compound, case, functional, remark, "electron-impact ionization rate coefficient (Maxwellian electrons, kT = 2 eV) [m³/s]", "electron-impact ionization rate coefficient (Maxwellian electrons, kT = 3 eV) [m³/s]", "electron-impact ionization rate coefficient (Maxwellian electrons, kT = 5 eV) [m³/s]", "electron-impact ionization rate coefficient (Maxwellian electrons, kT = 10 eV) [m³/s]"
gaseous AlH(OMe), name: hydrido(methoxo)aluminium, binary-encounter-Bethe (BEB) theory on Hartree-Fock orbitals with an ωB97M-V threshold, not checked against measurements, 5.3e-16, 2.9e-15, 1.4e-14, 6.2e-14
gaseous GaMe3(SMe2), name: (dimethyl sulfide)trimethylgallium, binary-encounter-Bethe (BEB) theory on Hartree-Fock orbitals with an ωB97M-V threshold, not checked against measurements, 6.8e-16, 4.9e-15, 3e-14, 1.5e-13
gaseous HCl, name: hydrogen chloride, binary-encounter-Bethe (BEB) theory on Hartree-Fock orbitals with an ωB97M-V threshold, not checked against measurements, 4.9e-17, 5.5e-16, 4.4e-15, 2.5e-14
gaseous OsOCl, name: chlorooxoosmium, binary-encounter-Bethe (BEB) theory on Hartree-Fock orbitals with an ωB97M-V threshold, not checked against measurements; Hartree-Fock's electronic state may differ from DFT's, 1.8e-16, 1.6e-15, 1.1e-14, 5.9e-14
gaseous Ru(allyl)Cl(CO)2, name: (allyl)dicarbonylchlororuthenium, binary-encounter-Bethe (BEB) theory on Hartree-Fock orbitals with an ωB97M-V threshold, not checked against measurements; Hartree-Fock's electronic state may differ from DFT's, 5e-16, 3.8e-15, 2.4e-14, 1.3e-13
gaseous SnCl3(OH), name: trichloro(hydroxo)tin, binary-encounter-Bethe (BEB) theory on Hartree-Fock orbitals with an ωB97M-V threshold, not checked against measurements, 1.3e-16, 1.6e-15, 1.4e-14, 8.3e-14
gaseous Cu(OEt), name: ethoxocopper, binary-encounter-Bethe (BEB) theory on Hartree-Fock orbitals with an ωB97M-V threshold, not checked against measurements; Hartree-Fock's electronic state may differ from DFT's, 3.3e-16, 2.2e-15, 1.3e-14, 6.4e-14
gaseous OsO3F, name: fluorotrioxoosmium, binary-encounter-Bethe (BEB) theory on Hartree-Fock orbitals with an ωB97M-V threshold, not checked against measurements; its ionization threshold is unsure; Hartree-Fock's electronic state may differ from DFT's, 4.6e-17, 5.2e-16, 4.9e-15, 3.6e-14
gaseous AlOCl, name: chlorooxoaluminium, binary-encounter-Bethe (BEB) theory on Hartree-Fock orbitals with an ωB97M-V threshold, not checked against measurements, 1.9e-16, 1.6e-15, 1e-14, 5.3e-14
gaseous TiMeCl, name: chloro(methyl)titanium, binary-encounter-Bethe (BEB) theory on Hartree-Fock orbitals with an ωB97M-V threshold, not checked against measurements; Hartree-Fock's electronic state may differ from DFT's, 4.3e-16, 2.9e-15, 1.7e-14, 7.9e-14
gaseous IrCp(CO)(PMe3), name: carbonyl(cyclopentadienyl)(trimethylphosphine)iridium, binary-encounter-Bethe (BEB) theory on Hartree-Fock orbitals with an ωB97M-V threshold, not checked against measurements; Hartree-Fock's electronic state may differ from DFT's, 1.8e-15, 9.6e-15, 4.9e-14, 2.3e-13
gaseous Co(OH)2, name: dihydroxocobalt, binary-encounter-Bethe (BEB) theory on Hartree-Fock orbitals with an ωB97M-V threshold, not checked against measurements; Hartree-Fock's electronic state may differ from DFT's, 8.6e-17, 8.4e-16, 6.3e-15, 3.7e-14
gaseous Sb4, name: tetraantimony, binary-encounter-Bethe (BEB) theory on Hartree-Fock orbitals with an ωB97M-V threshold, not checked against measurements, 2.9e-15, 1.6e-14, 6.8e-14, 2.4e-13
gaseous CoF, name: cobalt monofluoride, binary-encounter-Bethe (BEB) theory on Hartree-Fock orbitals with an ωB97M-V threshold, not checked against measurements; Hartree-Fock's electronic state may differ from DFT's; a ground state's spin is unsure; spin-contaminated, 2.1e-16, 1.2e-15, 6.4e-15, 2.9e-14
gaseous InH2(OMe), name: dihydrido(methoxo)indium, binary-encounter-Bethe (BEB) theory on Hartree-Fock orbitals with an ωB97M-V threshold, not checked against measurements, 2.9e-16, 2.2e-15, 1.3e-14, 6.6e-14
gaseous La(OMe)2, name: dimethoxolanthanum, binary-encounter-Bethe (BEB) theory on Hartree-Fock orbitals with an ωB97M-V threshold, not checked against measurements; Hartree-Fock's electronic state may differ from DFT's, 5.2e-15, 1.6e-14, 4.7e-14, 1.4e-13
gaseous SeHI, name: hydridoiodoselenium, binary-encounter-Bethe (BEB) theory on Hartree-Fock orbitals with an ωB97M-V threshold, not checked against measurements, 5.6e-16, 3.8e-15, 2.1e-14, 8.9e-14
gaseous WF5(SMe), name: pentafluoro(methanethiolato)tungsten, binary-encounter-Bethe (BEB) theory on Hartree-Fock orbitals with an ωB97M-V threshold, not checked against measurements; Hartree-Fock's electronic state may differ from DFT's, 1.4e-16, 1.2e-15, 9.8e-15, 6.4e-14
gaseous Sc(vinyl)Cl2, name: dichloro(vinyl)scandium, binary-encounter-Bethe (BEB) theory on Hartree-Fock orbitals with an ωB97M-V threshold, not checked against measurements; Hartree-Fock's electronic state may differ from DFT's, 2.9e-16, 2.7e-15, 1.9e-14, 1e-13
gaseous Mo(NtBu)2, name: bis(tert-butylimido)molybdenum, binary-encounter-Bethe (BEB) theory on Hartree-Fock orbitals with an ωB97M-V threshold, not checked against measurements; Hartree-Fock's electronic state may differ from DFT's; a ground state's spin is unsure, 1.2e-15, 7.2e-15, 4.1e-14, 2e-13
gaseous Ru(Me-amd)(CO), "name: carbonyl(N,N'-dimethylacetamidinato)ruthenium", binary-encounter-Bethe (BEB) theory on Hartree-Fock orbitals with an ωB97M-V threshold, not checked against measurements; Hartree-Fock's electronic state may differ from DFT's, 1.2e-15, 6.6e-15, 3.4e-14, 1.6e-13
gaseous YCl2Br, name: bromodichloroyttrium, binary-encounter-Bethe (BEB) theory on Hartree-Fock orbitals with an ωB97M-V threshold, not checked against measurements; Hartree-Fock's electronic state may differ from DFT's, 2.9e-16, 2.8e-15, 2e-14, 1e-13
gaseous ZnMe2(SMe2), name: (dimethyl sulfide)dimethylzinc, binary-encounter-Bethe (BEB) theory on Hartree-Fock orbitals with an ωB97M-V threshold, not checked against measurements, 5.7e-16, 4.1e-15, 2.5e-14, 1.3e-13
gaseous WF3(NH2), name: amidotrifluorotungsten, binary-encounter-Bethe (BEB) theory on Hartree-Fock orbitals with an ωB97M-V threshold, not checked against measurements; Hartree-Fock's electronic state may differ from DFT's, 2.1e-16, 1.5e-15, 9.1e-15, 5e-14